Computed values

TaWMo4(100) [Cmmm], 8.9 Å film by r2SCAN meta-GGA -> surface energy 3.1 J/m²
FeNi5(010) [Cmmm], 15.6 Å film by MACE-MPA-0 (machine-learned potential) -> surface energy 2.4 J/m²
ScSH(11-20) [P-6m2], 6.9 Å film by WC -> surface energy 1.4 J/m²
La2SbTe3(100) [P4/nmm], 11.1 Å film by MACE-MPA-0 (machine-learned potential) -> surface energy 0.7 J/m²
IrBiSb [P21/c], (100) surface, 6.1 Å film by r2SCAN meta-GGA -> surface energy 0.9 J/m²
CaTiN2(100) [Pmmn], 9.0 Å film by PET-OMAD-S (machine-learned potential) -> surface energy 1.3 J/m²
HgP2(100) [Pna2_1], 9.8 Å film by SevenNet-l3i5 (machine-learned potential) -> surface energy 0.2 J/m²
La6InSn2 [P-62m], (10-10) surface, 7.5 Å film by DFT-LDA (remark: doubtful: it includes the strain energy of another functional's geometry) -> surface energy 1.0 J/m²
RaAs2O6(10-11) [P-31m], 3.5 Å film by HISS (remark: doubtful: it includes the strain energy of another functional's geometry) -> surface energy 0.3 J/m²
Pt5Cu(110) [C2/m], 10.7 Å film by HSE06 hybrid DFT (remark: doubtful: it includes the strain energy of another functional's geometry) -> surface energy 1.9 J/m²
orthorhombic LaYO3(001), 11.7 Å film by r2SCAN meta-GGA -> surface energy 1.2 J/m²
Ni2CuAl(100) [I-4m2], 5.3 Å film by DFT (PBEsol) -> surface energy 2.2 J/m²
CsVCl6(110) [F-43m], 14.2 Å film by BEEF-vdW (remark: doubtful: it includes the strain energy of another functional's geometry) -> surface energy 0.1 J/m²
Au3Ge2(010) [P-1], 21.0 Å film by vdW-DF3-opt2 (remark: doubtful: it includes the strain energy of another functional's geometry) -> surface energy 0.7 J/m²
KIrF6(11-20) [R-3m], 11.4 Å film by r2SCAN meta-GGA -> surface energy 0.1 J/m²
Hg2Zn3Se4Te(010) [R3m], 6.3 Å film by HSE06 hybrid DFT -> surface energy 0.2 J/m²